Computed values

## tetragonal Bi5Sr8Zn in I-4
r2SCAN+rVV10 results
average atomic basin volume of strontium from Bader analysis: 22.6 Å³
average atomic basin volume of zinc from Bader analysis: 46.1 Å³
average atomic basin volume of bismuth from Bader analysis: 57.7 Å³

## tetragonal Pd9Y2Zn in P4/mmm
r2SCAN meta-GGA results
average atomic basin volume of yttrium from Bader analysis: 13.1 Å³
average atomic basin volume of palladium from Bader analysis: 17.6 Å³
average atomic basin volume of zinc from Bader analysis: 11.5 Å³